Computed values

Sc2Ru3Al (No. 65) by MS-B86bl → theoretical E_gap 0.00 eV
ordered Pd4Se0.5S0.5 (No. 81) by HSE06 → theoretical E_gap 0.00 eV
YScAs(100) surface (No. 129), 6.1 Å film by r²SCAN → theoretical E_gap 0.00 eV
PtAuAg2 (No. 12) by GGA-PBEsol → theoretical E_gap 0.00 eV
CsAlSe2(001) surface (No. 15), 16.6 Å film by WC → theoretical E_gap 2.52 eV
AuCuSeS3 (No. 11) by HSE06 → theoretical E_gap 1.20 eV
FeCoSi(010) surface (No. 62), 5.6 Å film by HISS → theoretical E_gap 0.00 eV
VMoTaO6 (P-421m), (100) surface, 7.1 Å film by r²SCAN → theoretical E_gap 0.20 eV
Pb2SnS3(001) surface (No. 71), 6.2 Å film by TASK → theoretical E_gap 0.00 eV
W3MoCr2 (P4/mmm), (101) surface, 11.6 Å film by LDA → theoretical E_gap 0.00 eV
HfPdCuSi2(100) surface (No. 119), 7.5 Å film by HSE12s → theoretical E_gap 0.00 eV
Nb2Te3 (P21/m), (110) surface, 9.5 Å film by HSE06 → theoretical E_gap 0.56 eV
Zr2ZnC, (001)-oriented film, about 9 Å thick (on the ordered crystal's own axes), with Li for the outermost Zn by SG4 → theoretical E_gap 0.00 eV
PdAuSnBi(11-20) surface (No. 156), 4.3 Å film by HSE06 → theoretical E_gap 0.00 eV
Cd5HgS3Se3 (No. 8) by optPBE-vdW → theoretical E_gap 0.45 eV
Ti2Co2In (No. 127) by HSE06 → theoretical E_gap 0.00 eV
FePt4 (No. 87) by PBEsol+DMFT → theoretical E_gap 0.00 eV
PtS2Cl2 (C2/m) by HSE06+D3 → theoretical E_gap 1.40 eV
Zn4Cd2SnO8 (No. 139) by HSE06 → theoretical E_gap 1.46 eV
layered perovskite NaLaTiO4 by HSE12s → theoretical E_gap 4.65 eV
WSi2O6 (No. 15) by HSE06 → theoretical E_gap 1.23 eV
Sn4PtS5Se5 (No. 8), isolated sheet, 2 layers by rev-vdW-DF2 → theoretical E_gap 0.72 eV
ordered K2.5Li0.5Sb (No. 166) by HSE06 → theoretical E_gap 1.09 eV
iridium monosilicide(100) surface (No. 14), 8.4 Å film by HSE06 → theoretical E_gap 0.00 eV